Calculated properties

Within DFT-PBE, Cd₃PBi (space group Cmme) is found to have a crystallographic density Dx of 6.976 g/cm^3, a nearest-neighbor distance averaged over all atoms of 2.749 Å, a unit-cell parameter a of 7.859 Å, a unit cell dimension b of 10.76 Å, a length of lattice vector c of 6.498 Å and an avg. NN distance at the Bi site (6 neighbors) of 3.160 Å. PtRhO₄ (space group Cmmm) was studied in DFT-PBEsol, where its crystallographic density Dx equals 9.506 g/cm^3, its nearest-neighbor distance averaged over all atoms equals 1.960 Å, its unit-cell parameter a equals 6.337 Å, its unit cell dimension b equals 6.379 Å, its length of lattice vector c equals 3.128 Å and its avg. NN distance at the Rh site (6 neighbors) equals 1.968 Å. Pb₂PdZr (space group P4/nmm) was studied in DFT-PBEsol, where its crystallographic density Dx equals 11.58 g/cm^3, its nearest-neighbor distance averaged over all atoms equals 2.924 Å, its unit-cell parameter a equals 4.406 Å, its length of lattice vector c equals 9.040 Å and its avg. NN distance at the Pd site (12 neighbors) equals 2.961 Å. Within DFT-PBE, LiFeSi2 (space group Cmcm) is found to have a crystallographic density Dx of 3.663 g/cm^3, a nearest-neighbor distance averaged over all atoms of 2.406 Å, a unit-cell parameter a of 3.088 Å, a unit cell dimension b of 18.38 Å, a length of lattice vector c of 3.801 Å and an avg. NN distance at the Fe site (5 neighbors) of 2.325 Å. Within DFT-PBE, NiPtSi₂ (space group Cc) is found to have a crystallographic density Dx of 9.284 g/cm^3, a nearest-neighbor distance averaged over all atoms of 2.355 Å, a unit-cell parameter a of 6.978 Å, a unit cell dimension b of 10.82 Å, a length of lattice vector c of 6.795 Å and a lattice angle β of the conventional cell of 120.2 degrees. Within DFT-PBEsol, half-Heusler CoNbSb ((001) in-plane biaxial strain of +0.8%) is found to have a crystallographic density Dx of 8.767 g/cm^3, a nearest-neighbor distance averaged over all atoms of 2.563 Å, a minimum first-shell coordination distance d_min of Co of 2.563 Å, a distance from Co to its farthest first-shell neighbor of 2.563 Å and a strain perpendicular to the (001) plane of -0.619 %. Measurements on unstrained CoNbSb (half-Heusler, F-43m) find a density of 8.844 g/cm³ (polycrystal, from lattice constant, hot pressed at 900 C, X-ray density). CuNi₂Pt (space group P6̄m2) was studied in DFT-PBE, where its crystallographic density Dx equals 12.29 g/cm^3, its nearest-neighbor distance averaged over all atoms equals 2.561 Å, its unit-cell parameter a equals 2.640 Å, its length of lattice vector c equals 8.415 Å and its avg. NN distance at the Pt site (12 neighbors) equals 2.651 Å. GaInSb₂ (space group P3m1) was studied in DFT-PBE, where its crystallographic density Dx equals 5.357 g/cm^3, its nearest-neighbor distance averaged over all atoms equals 2.742 Å, its unit-cell parameter a equals 4.529 Å, its length of lattice vector c equals 7.470 Å and its avg. NN distance at the Sb site (4 neighbors) equals 2.784 Å. CoTiPr₂O₆ (space group Fm3̄m) was studied in DFT-PBEsol, where its crystallographic density Dx equals 7.336 g/cm^3, its nearest-neighbor distance averaged over all atoms equals 2.045 Å, its unit-cell parameter a equals 7.599 Å and its avg. NN distance at the Pr site (12 neighbors) equals 2.687 Å. Ru₄NbWTi₂ (space group Pmmm) was studied in DFT-PBE, where its crystallographic density Dx equals 10.73 g/cm^3, its nearest-neighbor distance averaged over all atoms equals 2.661 Å, its unit-cell parameter a equals 3.033 Å, its unit cell dimension b equals 6.070 Å, its length of lattice vector c equals 6.526 Å and its avg. NN distance at the W site (14 neighbors) equals 2.906 Å. Within DFT-PBEsol, SnMgO₂ (space group Pmc2₁) is found to have a crystallographic density Dx of 4.302 g/cm^3, a nearest-neighbor distance averaged over all atoms of 1.977 Å, a unit-cell parameter a of 3.341 Å, a unit cell dimension b of 7.856 Å, a length of lattice vector c of 5.147 Å and an avg. NN distance at the Sn site (4 neighbors) of 2.445 Å. Within DFT-PBEsol, GeO₂ (space group Pa3̄) is found to have a crystallographic density Dx of 6.648 g/cm^3, a nearest-neighbor distance averaged over all atoms of 1.925 Å, a unit-cell parameter a of 4.711 Å and an avg. NN distance at the Ge site (6 neighbors) of 1.925 Å. In experiments on GeO2 (phase not stated), the density is 4.25 g/cm³. Within DFT-PBEsol, Ga₃InO₆ (space group R3̄) (R3̄-ordered, unlike-pair fraction 12%) is found to have a crystallographic density Dx of 6.669 g/cm^3, a nearest-neighbor distance averaged over all atoms of 1.953 Å, a unit-cell parameter a of 5.125 Å and a length of lattice vector c of 27.58 Å. Al₂S₃ (space group R3̄c) was studied in DFT-PBE, where its crystallographic density Dx equals 2.842 g/cm^3, its nearest-neighbor distance averaged over all atoms equals 2.392 Å, its unit-cell parameter a equals 6.076 Å, its length of lattice vector c equals 16.46 Å and its avg. NN distance at the Al site (6 neighbors) equals 2.430 Å. Measurements on it find a density of 2.36 g/cm³ (γ). YGaN2 (space group I41/amd) was studied in DFT-PBEsol, where its crystallographic density Dx equals 6.325 g/cm^3, its nearest-neighbor distance averaged over all atoms equals 2.045 Å, its unit-cell parameter a equals 4.802 Å, its length of lattice vector c equals 8.501 Å and its avg. NN distance at the Ga site (6 neighbors) equals 2.259 Å. Within DFT-PBEsol, GeHf₂O₆ (space group C2) is found to have a crystallographic density Dx of 5.812 g/cm^3, a unit-cell parameter a of 9.323 Å, a unit cell dimension b of 6.133 Å, a length of lattice vector c of 5.511 Å, a lattice angle β of the conventional cell of 107.6 degrees and an avg. NN distance at the Hf site (4 neighbors) of 1.972 Å.